An ordered substitutional alloy with Zr occupying 1/16 of the Ru sites in Ru [P6_3/mmc] (neutral Ru15Zr supercell, space group P-6m2) was studied in r²SCAN (remark: good to about 1 Å³), where its volume change per Zr atom (from the pure host) equals 6.8 Å³.
Within rev-vdW-DF2, the band of the symmetric Si-H stretch of SiH3 bonded to Ge (one mode per cell) at the reacting site after the step SiH4(g) → SiH3* + H* (at the two atoms of one dimer (bare Ge and bare Ge)) on otherwise chlorine-saturated 2×1 germanium (001) surface (in-plane cell area of 2.6 nm²) (remark: the product may have lower forms) is found to have a harmonic wavenumber of 2155 cm-1.
The etch step (*O)SiF2(CH3) + H2O(g) → *OH + SiF2(CH3)(OH)(g) (H2O breaking the last Si-O back bond) on low-cristobalite SiO2(101) carrying 4.9 single silanol (≡Si–OH) sites per nm² (simulation cell of 1.63 nm²) was studied in r²SCAN+rVV10, where its Si-O distance at the transition state (a bond that the reaction forms) equals 1.79 Å, its O-H distance at the transition state (a bond that the reaction forms) equals 1.32 Å, its O-H distance at the transition state (a bond that the reaction breaks) equals 1.11 Å, its Si-O distance at the transition state (a bond that the reaction breaks) equals 2.03 Å and its lower bound on the transition state's imaginary frequency equals 522 cm-1.
Within r²SCAN, PdSi [Pnma] (MnP prototype, b < a < c setting, [010] tensile loading, other stresses relaxed to zero) is found to have a lowest phonon frequency (over a small supercell's wavevectors without the translations, negative if imaginary, at 10% tensile strain) of 1.69 THz and a lowest phonon frequency (over a small supercell's wavevectors without the translations, negative if imaginary, at 12.5% tensile strain) of 1.28 THz.
Within r²SCAN, GaP (F-43m) at 6.25% S occupancy of the P site (1.5×10²¹ S atoms per cm³) (periodic dopants in the neutral charge state, lattice vectors of the r2SCAN-relaxed undoped host, spin-orbit effects omitted) (remark: not checked against measurements; the sampled k-points may miss some valleys) is found to have a Fermi level above the conduction band edge (undoped host with as many electrons in jellium) of 0.313 eV.
An ordered monolayer of the thiol C10H5F17S (R-SH → RS* + ½ H2, R = 1H,1H,2H,2H-perfluorodecyl) on bare NiAl(110) (2.89 molecules per nm², 1 per cell) was studied in rev-vdW-DF2 (remark: this kind of calculation missed its lab check; such tilts were far too large), where its tilt of the tails from the surface normal equals 47 degrees.
Within r²SCAN, a Zn atom (bonded to 4 O; to 5 O without the defect; 2.75 Å from the defect) at an O vacancy with one H 4.1 Å away (charge -1; as H on metal; the missing O was bonded to 1 In and 3 Zn; the metals nearest to the vacant site are In at 1.4 Å, Zn at 1.8 Å, Zn at 2.1 Å, Zn at 2.7 Å and Zn at 3.3 Å) in amorphous InZnO_x (In/Zn = 1/3) (remark: such values missed their lab check; a learned potential made the glass; it may ionize in a larger cell; metals trap two of the electrons, and in HSE06 such forms are almost never as stable as charge +1; the sign means little, as η is near 1) is found to have a quadrupole coupling C_Q of ⁶⁷Zn of -20.8 MHz and a field-gradient asymmetry η of 0.97.
Within LAK on r²SCAN geometries, an O atom (bonded to 2 In and 1 Ga; 3.18 Å from the defect) at an O vacancy with one H 3.7 Å away (charge -1; as H on metal; the missing O was bonded to 1 In, 1 Ga and 1 Zn; the metals nearest to the vacant site are In at 2.2 Å, In at 2.6 Å, Ga at 3.3 Å, Zn at 3.6 Å and Ga at 3.8 Å) in a-InGaZnO (In:Ga:Zn = 2:1:1) (remark: such values missed their lab check; a learned potential made the glass; it may ionize in a larger cell; metals trap two of the electrons, and in HSE06 such forms are almost never as stable as charge +1; includes a lasting rearrangement of the glass) is found to have a quadrupole coupling C_Q of ¹⁷O of 4.19 MHz.
the arsenic vacancy near the interface between Al2O3 and Ga-terminated GaAs(001) (4.7 Å into the GaAs from interface 1, the upper cation-terminated (001) face of GaAs against Al2O3, at a site bonded to 4 Ga, Fermi level at the VBM of GaAs, against grey As) was studied in r²SCAN (remark: one site in one model; a nearby site is lower; a lower state of another sort isn't counted; not checked against measurements), where its formation energy (charge +3) equals 3.90 eV.
A substitutional B impurity at the Ga site neighboring a missing N atom in wurtzite GaN (charge +1, C3v symmetry, local vibrational mode: the 2nd highest of 5, mostly of atoms other than the defect's B) was studied in r²SCAN, where its share of the mode's kinetic energy (on an N 1.53 Å from the defect's B, the highest in share of 3 such) equals 0.31, its share of the mode's kinetic energy (on an N 1.53 Å from the defect's B, the 2nd highest in share of 3 such) equals 0.31 and its share of the mode's kinetic energy (on an N 1.53 Å from the defect's B, the 3rd highest in share of 3 such) equals 0.30.
Within rev-vdW-DF2, the decomposition of surface-bound CH2CHC to surface-bound CHCHC and hydrogen adatom on Rh(100) (remark: not checked against measurements) is found to have a reaction energy (each species adsorbed separately) of 0.15 eV.
Within RPBE on r²SCAN geometries, substitutional Si on the Zr site in amorphous Ru50Zr50 (unweighted average over sites) (remark: not checked against measurements; a learned potential made the glass; only 1 site gave a value) is found to have a substitution energy (against bulk Si and bulk Zr) of 0.43 eV.
Ru on Ti's site in rutile TiO2 [P42/mnm] (charge -1, spin 1/2, about D2h symmetry, nucleus: O with 2 Ti at 1.86 to 1.94 Å and 1 Ru at 2.05 Å, 2.05 Å from the atom with the most spin, mean of 4 alike) was studied in HSE06, where its principal ¹⁷O hyperfine value (smallest in size) equals 1.50 MHz, its principal ¹⁷O hyperfine value (middle in size) equals 3.26 MHz, its principal ¹⁷O hyperfine value (largest in size) equals -5.48 MHz and its core-polarization part of the isotropic ¹⁷O hyperfine coupling equals 1.19 MHz.
An O atom (bonded to 4 In; 3.62 Å from the defect) at interstitial H (charge -1; as a hydroxyl; nearest metals In at 2.6 Å, In at 2.8 Å, In at 2.8 Å, In at 2.8 Å and In at 2.8 Å) in amorphous InZnO_x (In/Zn = 5/1) was studied in LAK on r²SCAN geometries (remark: such values missed their lab check; a learned potential made the glass; it may ionize in a larger cell; metals trap two of the electrons, and in HSE06 such forms are almost never as stable as charge +1; includes a lasting rearrangement of the glass), where its quadrupole coupling C_Q of ¹⁷O equals 2.27 MHz.
Within r²SCAN with half a core hole, an O atom (neighbours Zn at 1.98 Å (which has 4 O), Zn at 2.04 Å (4 O), Zn at 2.06 Å (4 O), In at 2.17 Å (6 O)) in amorphous In-Zn oxide (In:Zn = 1:2) (defect-free, quenched sample 7, 1 eV broadening, energy scale calibrated to ZnO's measured peak) (remark: such values missed their lab check; a learned potential made the glass) is found to have an onset of the O K-edge absorption (where the cross-section reaches 0.25 Mb) of 531.68 eV, a centroid of the O K-edge absorption (over 528 to 548 eV) of 538.50 eV, a peak energy of the O K-edge absorption (1st of 2 peaks) of 537.5 eV and a peak energy of the O K-edge absorption (2nd of 2 peaks) of 543.9 eV.
Within ωB97X-D3(BJ), the gas-phase protolysis Pt(CH3)3Cp + HCOOH → Pt(HCOO)(CH3)3 + CpH is found to have a reaction entropy at 298 K and 1 bar of -0.4 J/(mol K) and a zero-point contribution to the reaction enthalpy of -2.7 kJ/mol.